Computed values

| compound | system | functional | remark | initial-state O 1s binding-energy shift (relative to its element's mean in the defect-free film) [eV] | initial-state O 1s binding-energy shift (relative to the same atom without the defect) [eV] |
|---|---|---|---|---|---|
| reduced-density amorphous InGaZnO4 (ρ = 5.24 g cm⁻³) | O atom (bonded to 2 In and 2 Zn; to 2 In and 1 Zn without the defect; 2.37 Å from the defect) at interstitial H (charge -1; as H on metal; nearest metals In at 1.8 Å, In at 1.9 Å, Zn at 2.6 Å, Ga at 2.8 Å and In at 3.4 Å) | r²SCAN | not checked against measurements; a learned potential made the glass; usually not the lowest form at this charge; includes a lasting rearrangement of the glass; without the cell's charged background, about 0.2 eV higher per unit of positive charge; with the core hole its sign may differ | -0.20 | 0.03 |